{"compound": "bare (110)-oriented tantalum surface", "system": "ordered monolayer of the phosphonic acid C6H7O3P (R-PO(OH)2 → RPO3H* + ½ H2, R = phenyl), grafting density 5.21 molecules/nm², 2 per simulation cell", "method": "rev-vdW-DF2", "remark": "a proton has passed between the heads, so the equation gives their average form", "mean number of bonds to the surface [per molecule]": 3, "mean bond length from the molecule's O to the surface's Ta [Å]": 2.23}
{"compound": "underdense amorphous InGaZnO4 of density 5.24 g/cm³", "system": "O atom (bonded to 1 In, 1 Ga and 2 Zn at 1.87 to 2.38 Å), defect-free, melt-quenched sample 8", "method": "r²SCAN", "remark": "such values missed their lab check; a learned potential made the glass", "quadrupole coupling C_Q of ¹⁷O [MHz]": -3.17, "field-gradient asymmetry η": 0.82}
{"compound": "initially clean (0001) facet of α-phase Al2O3 with HF adsorbed to a surface density of 7.3 × 10¹⁴ molecules/cm²", "system": "removal of one surface atom as H2O(g), surface unit cell of 1.37 nm²", "method": "HSE06//r²SCAN+rVV10", "remark": "not checked against measurements; a rebuilt layer, which a real surface needn't reach; an upper bound", "removal energy (at the easiest site found, with any ligands taken from the surface) [eV]": 1.37}
{"compound": "gas-phase dissociation n-C3F7 → CF3CF2CF + F", "system": "parent molecule: heptafluoropropyl radical", "method": "PBE0-D3(BJ)//ωB97X-D3(BJ)", "remark": "not checked against measurements", "bond dissociation energy at 0 K [eV]": 5.02}
{"compound": "amorphous InGaO_x (In/Ga = 3/1)", "system": "O atom (neighbours Ga at 1.85 Å (which has 5 O), Ga at 1.92 Å (5 O), In at 2.19 Å (6 O)), defect-free, melt-quenched sample 4", "method": "r²SCAN", "remark": "not checked against measurements; a learned potential made the glass", "initial-state O 1s binding-energy shift (relative to its element's mean in the defect-free film) [eV]": -0.65}
{"compound": "reaction Cu(Me-amd)* + O* → Cu(CH3NC(CH3)NCH2)* + OH* on Cu(111)", "system": "Me-amd: N,N'-dimethylacetamidinate", "method": "RPBE//rev-vdW-DF2", "remark": "this method puts whole depositions too far uphill", "reaction energy (each species adsorbed separately) [eV]": -0.08}
{"compound": "aqueous Ge(SiH3)2(OH)-H", "system": "before any attack on the bond shown by the dash", "method": "B3LYP-D4/C-PCM", "Ge-H distance (bond to the leaving group) [Å]": 1.542}
{"compound": "bare (110)-oriented molybdenum surface", "system": "ordered monolayer of the amine C12H27N (R-NH2 → RNH2*, R = dodecyl), grafting density 4.09 molecules/nm², 2 per simulation cell", "method": "optB88-vdW on rev-vdW-DF2 geometries", "remark": "not checked against measurements; noisy by about 0.05 eV", "work function of the uncoated surface [eV]": 4.85}
{"compound": "an O vacancy near the interface of HfO2/SiO2 on Si(001)", "system": "0.3 Å into the Si from interface 1, the upper (001) face of Si against SiO2, total charge 0, reaction: among the atoms of Si-Si + HCl, a step that breaks Si-Si, Hf-Cl and O-H and forms Si-H, Si-Cl and Si-H", "method": "r²SCAN+rVV10", "remark": "one path at one site in one model; a more direct path may be much lower; an end point may not be fully relaxed; more than one step, with one saddle converged; not checked against measurements", "forward barrier [eV]": 1.84}
{"compound": "t-Hf0.5Zr0.5O2:Ba (P42/nmc) with 6.25% Ba on the cation sublattice and 3.12% charge-compensating V_O on the O sublattice", "system": "-2% biaxial strain relative to the polar phase's (001) plane, lowest-energy orientation for this phase, one Hf15Zr15Ba2O62 SQS cell", "method": "r²SCAN+rVV10", "remark": "the tetragonal cell is distorted, and is tetragonal only on average", "mean Born effective charge of Ba [e]": 2.85, "mean Born effective charge of Hf [e]": 5.22, "mean Born effective charge of Zr [e]": 5.33, "mean Born effective charge of O [e]": -2.64}
{"compound": "Si(100)-(2×1), with one H on each dimer atom", "system": "gain peak (mostly the antisymmetric deformation of CH3 bonded to Si) in the infrared difference spectrum (after less before, reacting groups only, field normal to the surface, 20 cm-1 line width) of the step Si-H* + SiMe3(NMe2) → Si-SiMe3* + HNMe2, 1.2 nm² cell", "method": "r²SCAN+rVV10", "remark": "not checked against measurements; this method's intensities are noisy on Si and Ge, and weak ones by twofold or more; the product may have lower forms", "infrared intensity gained (per cell, as that of one line of the same height) [km/mol]": 6.0}
{"compound": "amorphous SiO2 surface with 4.1 OH groups per nm²", "system": "band of the bend of OH bonded to Si (mixed with the Si-O stretch of OH bonded to Si; motion of the slab's own bonds; the 2nd highest in wavenumber of 3 such; one mode per cell) at the reacting site before the step O-H* + SiMe3Cl → O-SiMe3* + HCl, 1.5 nm² supercell", "method": "r²SCAN+rVV10", "remark": "such values missed their lab check in r2SCAN+rVV10; one small patch, and a learned potential made the glass", "harmonic wavenumber [cm-1]": 967}